Ga5AlAs6 (P3m1), In substituting for Ga (site 3 of 5), 1 in 15 | PET-OMat-S (machine-learned potential) | substitution energy 0.3 eV
LiPtF6 (R-3), Ge substituting for Pt, 1 in 4 | GGA-PBEsol | substitution energy -3.9 eV
orthorhombic Al9 Nb1 Ta1 Ti1 (Fmm2, no. 42), Cd<sub>Al</sub> defect (next to 8 Al, 1 Nb, 1 Ta and 2 Ti), 1 in 27 | PET-OMat-S (machine-learned potential) | substitution energy 1.2 eV
hexagonal Cu1 Na2 S4 Ti1 (P-6m2, no. 187), Nb<sub>Ti</sub> defect, 1 in 4 | AM05 (remark: doubtful: it includes the strain energy of another functional's geometry) | substitution energy 0.7 eV